Simulation summary

According to r2SCAN+D3(BJ), rhombohedral RbNaHg2Br6 (space group R-3) has a mean atomic volume of 36.0 Å3/atom.
According to DFT-r2SCAN, a neutral Ba interstitial in Ba2CdSe2F2 (space group P-4m2) (28-atom cell) has a displacement d_max of the most displaced host atom of 3.090 Å.
At the DFT-r2SCAN level, a neutral iridium antisite on the manganese site (IrMn) in tetragonal Hf3MnIr2 (space group P4/mmm) (24-atom cell, chemical potentials of the pure elements) (remark: doubtful) shows a ΔE_f of -1.26 eV.
At the DFT-HSE06 level, a neutral Ca vacancy in Ca3SiO5 (space group P63mc) (36-atom cell) shows an average outward displacement of the defect's nearest neighbors of 0.199 Å and a displacement d_max of the most displaced host atom of 0.505 Å.
At the r2SCAN+rVV10 level, a neutral molybdenum antisite on the selenium site (MoSe) (site 3 of 5) in trigonal Mo4S2Se5Te (space group P3m1) (36-atom simulation cell) shows an average outward displacement of the defect's nearest neighbors of -0.101 Å and a displacement d_max of the most displaced host atom of 0.122 Å.
According to DFT-HSE06, a neutral barium vacancy defect (VBa) in tetragonal Ba4BiP (space group P4/mmm) (24-atom cell, chemical potentials of the pure elements) (remark: doubtful: it includes the strain energy of another functional's geometry) has a ΔE_f of 0.60 eV.
According to DFT (LDA), a neutral calcium antisite on the magnesium site (CaMg) (site 2 of 3) in monoclinic CaMg5Se6 (space group C2/m) (36-atom cell, chemical potentials of the pure elements) (remark: doubtful: it includes the strain energy of another functional's geometry) has a ΔE_f of -1.75 eV.
According to WC, lanthanum incorporated on the strontium sublattice (LaSr) (site 2 of 2) in monoclinic Sr2ZnAl3 (space group Cm) (1 of 8 replaced) has a density of states within about 0.4 eV of the Fermi energy of 0.419 states/eV per atom.
At the DFT-PBEsol level, a neutral Ni vacancy (14-fold site) in Ru2CoNi2Al5 (space group P4mm) (40-atom cell, from the pure elements) shows a ΔE_f of 1.59 eV.
According to r2SCAN+D3(BJ), a sheet of Zr2NbTe6 (space group C2/m) (1 layer) has a formation enthalpy of -0.74 eV per atom.
At the DFT (LDA) level, tetragonal Ni3InAl2 (space group P4/mmm) shows a density of states within about 0.2 eV of the Fermi energy of 0.371 states/eV per atom.
At the DFT-HSE06 level, a neutral barium vacancy defect (VBa) in tetragonal Ba2PdAg3Sb4 (space group P-4m2) (30-atom cell, chemical potentials of the pure elements) (remark: doubtful: it includes the strain energy of another functional's geometry) shows a ΔE_f of 4.16 eV.